The (010) surface plane of orthorhombic IrNi5 [Amm2] (7.6 Å thick film) was studied in v2-sregTM, where its mean density of states in a window of roughly ±0.2 eV centred on EF equals 1.254 states/eV per atom, its spin polarisation in the vicinity of the Fermi level equals -48.37 % and its largest on-site spin moment equals 0.879 Bohr magnetons.
The (110) surface plane of tetragonal RuPt8 [I4/mmm] (5.9 Å thick film) was studied in vdW-DF-cx, where its mean density of states in a window of roughly ±0.2 eV centred on EF equals 1.683 states/eV per atom.
Within r²SCAN+SOC, Rh6Al2B [Fm-3m] is found to have a mean density of states in a window of roughly ±0.2 eV centred on EF of 0.663 states/eV per atom.
The (10-10) surface of PdAuIn2 [P-3m1] (3.6 Å film) was studied in PBEsol (remark: doubtful), where its mean density of states in a window of roughly ±0.2 eV centred on EF equals 0.481 states/eV per atom.